Calculated properties

At the DFT-PBEsol level, rhombohedral Hf₄TiC₂N₃ (R3m, #160) shows an E_f of -1.54 eV atom⁻¹.
According to DFT-r2SCAN, cubic Li₂InSn (Fm3̄m, #225) (at p = 2 GPa) has a cell volume per atom of 18.6 Å^3/atom.
At the SevenNet-0 (machine-learned potential) level, tetragonal Pb₃ZrTi₂O₉ (P4mm, #99) (under biaxial strain of +2.4% in the (100) plane, other dimensions fixed) shows an E_strained − E_unstrained of 7.326 meV/atom and a half-trace of the in-plane stress tensor (compression negative) of 3.136 GPa.
At the SCAN level, monoclinic W₂Mo₂Ge₃Si₅ (Pm, #6) shows an E_f of -0.24 eV atom⁻¹.